Calculated properties

[r2SCAN] Sc₅Si₃ (scandium silicide) (space group P6₃/mcm), Nb dopant on a Sc site (Nb_Sc) (8-fold site), 1 out of 30: ΔE_sub = 0.50 eV